First-principles data

CrSnF4 (space group I41md) was studied in r²SCAN+U, where its magnetic Curie temperature equals 33 K, its mean-field ordering temperature equals 52 K, its θCW equals 52 K, its magnon band width equals 13 meV, its spin wave stiffness D equals 17 meV Å² and its exchange stiffness equals 0.29 pJ/m.